Relaxed structures from a DFT study of the reaction Sn(NMe2)4 → Sn(NMe2)3* + NMe2* (dissociative adsorption) on bare wurtzite ZnO(10-10)

They can include metastable forms and reference structures, such as a clean host or a free molecule. Learned potentials proposed many of the starting structures, and made any amorphous part.

A slab (C8H24N4O64SnZn64), relaxed in r2SCAN+rVV10 with the first 64 atoms held:
165
Lattice="12.9027 0 0 0 10.3924 0 0 0 30" pbc="T T F"
O 1.611 1.972 6
O 4.837 1.972 6
O 8.062 1.972 6
O 11.288 1.972 6
O 1.611 7.168 6
O 4.837 7.168 6
O 8.062 7.168 6
O 11.288 7.168 6
Zn 1.607 0.163 6.344
Zn 4.833 0.163 6.344
Zn 8.059 0.163 6.344
Zn 11.284 0.163 6.344
Zn 1.607 5.359 6.344
Zn 4.833 5.359 6.344
Zn 8.059 5.359 6.344
Zn 11.284 5.359 6.344
Zn 3.224 2.578 6.815
Zn 6.45 2.578 6.815
Zn 9.675 2.578 6.815
Zn 12.901 2.578 6.815
Zn 3.224 7.774 6.815
Zn 6.45 7.774 6.815
Zn 9.675 7.774 6.815
Zn 12.901 7.774 6.815
O 3.22 4.541 6.964
O 6.446 4.541 6.964
O 9.671 4.541 6.964
O 12.897 4.541 6.964
O 3.22 9.737 6.964
O 6.446 9.737 6.964
O 9.671 9.737 6.964
O 12.897 9.737 6.964
O 0.003 1.941 8.765
O 3.228 1.941 8.765
O 6.454 1.941 8.765
O 9.68 1.941 8.765
O 0.003 7.137 8.765
O 3.228 7.137 8.765
O 6.454 7.137 8.765
O 9.68 7.137 8.765
Zn -0.001 5.179 8.878
Zn 3.225 5.179 8.878
Zn 6.45 5.179 8.878
Zn 9.676 5.179 8.878
Zn -0.001 10.376 8.878
Zn 3.225 10.376 8.878
Zn 6.45 10.376 8.878
Zn 9.676 10.376 8.878
Zn 1.616 2.556 9.675
Zn 4.841 2.556 9.675
Zn 8.067 2.556 9.675
Zn 11.293 2.556 9.675
Zn 1.616 7.752 9.675
Zn 4.841 7.752 9.675
Zn 8.067 7.752 9.675
Zn 11.293 7.752 9.675
O 1.612 4.53 9.758
O 4.838 4.53 9.758
O 8.064 4.53 9.758
O 11.289 4.53 9.758
O 1.612 9.726 9.758
O 4.838 9.726 9.758
O 8.064 9.726 9.758
O 11.289 9.726 9.758
O 11.294 1.935 11.547
O 11.289 7.122 11.538
O 1.588 1.933 11.571
O 4.838 1.933 11.567
O 8.081 1.934 11.559
Zn 4.838 5.149 11.643
Zn 1.614 5.155 11.64
Zn 8.061 5.164 11.638
Zn 11.297 5.151 11.635
O 1.611 7.133 11.56
O 4.846 7.128 11.56
O 8.079 7.142 11.569
Zn 1.607 10.355 11.638
Zn 4.845 10.35 11.647
Zn 8.072 10.356 11.638
Zn 11.282 10.368 11.618
Zn 3.21 2.569 12.441
Zn 6.465 2.574 12.438
Zn 3.227 7.776 12.431
Zn 6.459 7.781 12.434
Zn 12.881 7.766 12.441
Zn 9.706 2.607 12.456
Zn 12.87 2.577 12.497
O 0.005 4.534 12.538
O 9.676 4.565 12.54
Zn 9.71 7.752 12.471
O 12.879 9.735 12.548
O 3.226 4.529 12.552
O 6.452 4.534 12.551
O 3.223 9.736 12.552
O 6.463 9.741 12.569
O 9.692 9.721 12.555
O 9.69 1.949 14.309
O 3.25 7.124 14.344
O 12.863 7.123 14.306
Zn 9.655 0.009 14.418
O 3.201 1.934 14.367
O 6.471 1.938 14.362
O 12.869 1.938 14.39
O 6.452 7.145 14.354
O 9.736 7.154 14.372
Zn 0.015 10.379 14.426
Zn 12.859 5.137 14.475
Zn 3.229 5.157 14.497
Zn 6.448 5.173 14.495
Zn 9.725 5.155 14.49
Zn 3.203 10.358 14.503
Zn 6.477 10.368 14.521
Zn 8.098 2.788 14.94
Zn 1.593 7.866 14.925
Zn 8.093 7.914 14.944
Zn 4.837 2.736 14.952
Zn 1.58 2.776 14.97
Zn 4.842 7.976 14.959
O 4.842 4.545 15.314
O 11.293 4.499 15.322
O 1.6 4.589 15.317
O 8.077 4.603 15.304
Zn 11.32 7.776 15.298
O 1.579 9.687 15.267
O 8.107 9.731 15.334
O 4.838 9.784 15.325
Zn 11.264 2.594 15.39
O 11.275 9.833 15.441
H 8.87 1.19 16.801
H 0.954 1.338 16.974
H 0.219 6.28 17.107
N 10.876 1.796 17.209
H 9.086 2.943 17.178
N 11.601 7.763 17.256
H 0.802 7.974 17.255
C 9.417 1.918 17.412
Sn 11.38 10.012 17.518
H 2.175 0.232 17.581
H 10.754 5.869 17.607
H 9.593 7.2 17.62
C 0.039 7.255 17.581
H 8.429 9.126 17.667
C 1.299 0.824 17.878
C 10.603 6.91 17.915
H 12.587 2.732 18.059
H 11.115 3.701 18.079
C 11.51 2.687 18.203
N 0.245 0.005 18.427
H 9.141 1.728 18.454
H 1.623 1.589 18.601
H 0.168 7.124 18.661
C 8.592 9.384 18.716
H 7.913 10.227 18.93
H 10.664 6.984 19.007
N 9.972 9.726 18.976
H 11.31 2.36 19.228
H 8.265 8.54 19.343
H 1.55 9.03 19.397
C 0.673 9.666 19.596
H 12.777 9.023 19.972
C 10.142 10.346 20.27
H 11.175 0.267 20.429
H 9.498 0.841 20.408
H 0.951 10.356 20.408
H 9.882 9.64 21.073

A slab (C8H24N4O64SnZn64), relaxed in r2SCAN+rVV10 with the first 64 atoms held:
165
Lattice="12.9027 0 0 0 10.3924 0 0 0 30" pbc="T T F"
O 1.611 1.972 6
O 4.837 1.972 6
O 8.062 1.972 6
O 11.288 1.972 6
O 1.611 7.168 6
O 4.837 7.168 6
O 8.062 7.168 6
O 11.288 7.168 6
Zn 1.607 0.163 6.344
Zn 4.833 0.163 6.344
Zn 8.059 0.163 6.344
Zn 11.284 0.163 6.344
Zn 1.607 5.359 6.344
Zn 4.833 5.359 6.344
Zn 8.059 5.359 6.344
Zn 11.284 5.359 6.344
Zn 3.224 2.578 6.815
Zn 6.45 2.578 6.815
Zn 9.675 2.578 6.815
Zn 12.901 2.578 6.815
Zn 3.224 7.774 6.815
Zn 6.45 7.774 6.815
Zn 9.675 7.774 6.815
Zn 12.901 7.774 6.815
O 3.22 4.541 6.964
O 6.446 4.541 6.964
O 9.671 4.541 6.964
O 12.897 4.541 6.964
O 3.22 9.737 6.964
O 6.446 9.737 6.964
O 9.671 9.737 6.964
O 12.897 9.737 6.964
O 0.003 1.941 8.765
O 3.228 1.941 8.765
O 6.454 1.941 8.765
O 9.68 1.941 8.765
O 0.003 7.137 8.765
O 3.228 7.137 8.765
O 6.454 7.137 8.765
O 9.68 7.137 8.765
Zn -0.001 5.179 8.878
Zn 3.225 5.179 8.878
Zn 6.45 5.179 8.878
Zn 9.676 5.179 8.878
Zn -0.001 10.376 8.878
Zn 3.225 10.376 8.878
Zn 6.45 10.376 8.878
Zn 9.676 10.376 8.878
Zn 1.616 2.556 9.675
Zn 4.841 2.556 9.675
Zn 8.067 2.556 9.675
Zn 11.293 2.556 9.675
Zn 1.616 7.752 9.675
Zn 4.841 7.752 9.675
Zn 8.067 7.752 9.675
Zn 11.293 7.752 9.675
O 1.612 4.53 9.758
O 4.838 4.53 9.758
O 8.064 4.53 9.758
O 11.289 4.53 9.758
O 1.612 9.726 9.758
O 4.838 9.726 9.758
O 8.064 9.726 9.758
O 11.289 9.726 9.758
O 11.287 1.934 11.549
O 11.291 7.122 11.539
O 1.603 1.933 11.558
O 4.842 1.933 11.567
O 8.092 1.932 11.57
Zn 4.841 5.149 11.643
Zn 1.619 5.163 11.637
Zn 8.067 5.156 11.641
Zn 11.284 5.15 11.635
O 1.604 7.14 11.566
O 4.833 7.128 11.561
O 8.072 7.135 11.563
Zn 1.603 10.355 11.638
Zn 4.834 10.351 11.645
Zn 8.077 10.353 11.641
Zn 11.293 10.366 11.618
Zn 3.216 2.574 12.44
Zn 6.469 2.571 12.438
Zn 3.219 7.78 12.438
Zn 6.452 7.777 12.428
Zn 9.704 7.762 12.45
Zn 9.712 2.581 12.494
Zn 12.88 2.603 12.451
O 9.675 4.538 12.544
O 0.003 4.559 12.535
Zn 12.876 7.751 12.465
O 3.227 4.535 12.552
O 6.454 4.531 12.551
O 3.216 9.74 12.563
O 6.457 9.736 12.551
O 9.702 9.731 12.562
O 12.884 9.72 12.552
O 0.003 1.939 14.305
O 6.432 7.128 14.343
O 9.718 7.125 14.324
Zn 0.01 0 14.418
O 3.211 1.94 14.364
O 6.476 1.938 14.365
O 9.708 1.932 14.384
O 3.222 7.148 14.358
O 12.851 7.148 14.357
Zn 9.677 10.377 14.446
Zn 9.727 5.135 14.49
Zn 3.228 5.176 14.496
Zn 6.454 5.159 14.497
Zn 12.859 5.152 14.48
Zn 3.2 10.368 14.51
Zn 6.465 10.364 14.497
Zn 1.585 2.789 14.945
Zn 8.084 7.876 14.921
Zn 4.843 2.743 14.952
Zn 8.101 2.774 14.963
Zn 1.581 7.913 14.958
Zn 4.837 7.972 14.96
O 11.298 4.477 15.314
O 1.601 4.602 15.307
O 4.838 4.553 15.312
O 8.08 4.586 15.319
Zn 11.27 7.775 15.296
O 1.568 9.736 15.317
O 8.094 9.699 15.269
O 4.835 9.782 15.32
Zn 11.326 2.567 15.362
O 11.306 9.824 15.467
H 0.86 1.681 16.938
N 11.668 1.802 17.21
H 12.252 5.902 17.299
H 9.052 7.729 17.32
N 11.166 7.717 17.262
H 0.256 3.312 17.36
H 9.788 6.113 17.396
H 8.284 9.813 17.361
C 0.133 2.236 17.545
H 1.665 10.222 17.49
H 0.328 7.366 17.567
Sn 11.402 9.973 17.564
C 9.893 7.156 17.723
H 10.81 3.644 17.79
C 12.268 6.89 17.776
H 9.718 2.248 17.916
C 10.746 2.584 18.061
C 8.405 10.106 18.404
H 7.93 0.706 18.515
C 1.501 9.874 18.508
H 0.379 2.029 18.592
H 1.991 8.888 18.581
H 9.806 7.195 18.816
N 0.094 9.779 18.831
N 9.793 10.138 18.806
H 12.196 6.748 18.859
H 7.827 9.412 19.035
H 10.991 2.485 19.123
H 2.028 0.149 19.207
C 9.945 0.304 20.132
H 0.497 8.137 20.103
C 12.787 9.05 20.066
H 9.39 1.25 20.239
H 11.744 8.755 20.191
H 10.989 0.505 20.371
H 0.164 9.659 20.94
H 9.553 10.007 20.896

A slab (C8H24N4O64SnZn64), relaxed in r2SCAN+rVV10 with the first 64 atoms held:
165
Lattice="12.9027 0 0 0 10.3924 0 0 0 30" pbc="T T F"
O 1.611 1.972 6
O 4.837 1.972 6
O 8.062 1.972 6
O 11.288 1.972 6
O 1.611 7.168 6
O 4.837 7.168 6
O 8.062 7.168 6
O 11.288 7.168 6
Zn 1.607 0.163 6.344
Zn 4.833 0.163 6.344
Zn 8.059 0.163 6.344
Zn 11.284 0.163 6.344
Zn 1.607 5.359 6.344
Zn 4.833 5.359 6.344
Zn 8.059 5.359 6.344
Zn 11.284 5.359 6.344
Zn 3.224 2.578 6.815
Zn 6.45 2.578 6.815
Zn 9.676 2.578 6.815
Zn 12.901 2.578 6.815
Zn 3.224 7.774 6.815
Zn 6.45 7.774 6.815
Zn 9.676 7.774 6.815
Zn 12.901 7.774 6.815
O 3.22 4.541 6.964
O 6.446 4.541 6.964
O 9.672 4.541 6.964
O 12.897 4.541 6.964
O 3.22 9.737 6.964
O 6.446 9.737 6.964
O 9.672 9.737 6.964
O 12.897 9.737 6.964
O 0.003 1.941 8.765
O 3.228 1.941 8.765
O 6.454 1.941 8.765
O 9.68 1.941 8.765
O 0.003 7.137 8.765
O 3.228 7.137 8.765
O 6.454 7.137 8.765
O 9.68 7.137 8.765
Zn -0.001 5.179 8.878
Zn 3.225 5.179 8.878
Zn 6.45 5.179 8.878
Zn 9.676 5.179 8.878
Zn -0.001 10.376 8.878
Zn 3.225 10.376 8.878
Zn 6.45 10.376 8.878
Zn 9.676 10.376 8.878
Zn 1.616 2.556 9.675
Zn 4.841 2.556 9.675
Zn 8.067 2.556 9.675
Zn 11.293 2.556 9.675
Zn 1.616 7.752 9.675
Zn 4.841 7.752 9.675
Zn 8.067 7.752 9.675
Zn 11.293 7.752 9.675
O 1.612 4.53 9.758
O 4.838 4.53 9.758
O 8.064 4.53 9.758
O 11.289 4.53 9.758
O 1.612 9.726 9.758
O 4.838 9.726 9.758
O 8.064 9.726 9.758
O 11.289 9.726 9.758
O 11.288 1.934 11.547
O 11.294 7.122 11.538
O 1.601 1.934 11.559
O 4.842 1.932 11.566
O 8.091 1.933 11.571
Zn 4.841 5.149 11.643
Zn 1.617 5.163 11.638
Zn 8.065 5.154 11.641
Zn 11.285 5.152 11.635
O 1.602 7.141 11.568
O 4.835 7.128 11.56
O 8.07 7.133 11.56
Zn 4.834 10.349 11.647
Zn 1.607 10.356 11.638
Zn 8.072 10.354 11.639
Zn 11.298 10.367 11.618
Zn 3.216 2.574 12.439
Zn 6.469 2.568 12.441
Zn 3.221 7.78 12.435
Zn 6.454 7.776 12.431
Zn 9.702 7.764 12.443
Zn 9.713 2.578 12.497
Zn 12.877 2.605 12.455
O 3.227 4.534 12.55
O 9.674 4.534 12.538
O 0.002 4.562 12.539
Zn 12.874 7.752 12.469
O 9.702 9.733 12.549
O 6.453 4.528 12.551
O 3.216 9.74 12.568
O 6.456 9.735 12.552
O 12.889 9.721 12.554
O 12.891 1.947 14.307
O 6.434 7.123 14.344
O 9.72 7.123 14.309
Zn 0.022 0.007 14.417
O 3.211 1.936 14.362
O 6.477 1.932 14.367
O 9.713 1.936 14.389
O 3.226 7.143 14.354
O 12.85 7.15 14.368
Zn 9.665 10.377 14.427
Zn 9.721 5.136 14.477
Zn 3.228 5.171 14.495
Zn 6.452 5.156 14.497
Zn 12.859 5.151 14.488
Zn 3.204 10.364 14.52
Zn 6.473 10.356 14.504
Zn 1.583 2.78 14.943
Zn 1.588 7.914 14.945
Zn 8.089 7.87 14.929
Zn 4.843 2.738 14.954
Zn 8.098 2.77 14.97
Zn 4.84 7.968 14.962
O 4.837 4.548 15.313
O 11.289 4.499 15.321
O 1.602 4.596 15.303
O 8.079 4.584 15.317
Zn 11.267 7.769 15.299
O 1.572 9.732 15.332
O 8.1 9.691 15.27
O 4.84 9.777 15.325
Zn 11.318 2.594 15.387
O 11.307 9.828 15.44
H 0.813 1.206 16.806
H 8.698 1.298 17.001
H 9.483 6.269 17.111
N 11.703 1.794 17.206
H 0.579 2.958 17.178
N 11.001 7.756 17.256
H 8.896 7.96 17.265
C 0.257 1.93 17.414
Sn 11.215 10.006 17.519
H 7.506 0.176 17.631
H 11.858 5.864 17.604
H 0.11 7.201 17.619
C 9.663 7.243 17.586
H 1.27 9.126 17.656
C 8.378 0.781 17.913
C 12.004 6.906 17.913
H 9.979 2.715 18.045
H 11.441 3.698 18.074
C 11.056 2.681 18.196
N 9.453 10.372 18.445
H 0.533 1.744 18.456
H 8.054 1.543 18.64
H 9.539 7.11 18.666
C 1.111 9.391 18.704
H 1.787 10.238 18.907
H 11.944 6.977 19.005
N 12.633 9.727 18.968
H 11.252 2.355 19.223
H 1.445 8.554 19.336
H 8.181 8.996 19.445
C 9.057 9.638 19.625
H 9.869 9.001 19.982
C 12.468 10.352 20.261
H 11.435 0.271 20.424
H 0.208 0.849 20.393
H 8.793 10.326 20.443
H 12.735 9.649 21.065
